| Compound | Functional | Static dielectric constant |
|---|---|---|
| beta-ZrBaF6 | r²SCAN | 10 |